Simulation summary

At the optB88-vdW//rev-vdW-DF2 level, adsorbed NH₃ + adsorbed O → adsorbed NH₂ + adsorbed OH on Si-terminated C54-TiSi₂(111) (remark: the same calculation in rev-vdW-DF2 missed its lab check) shows a reaction barrier referenced to the separately adsorbed reactants of 0.60 eV.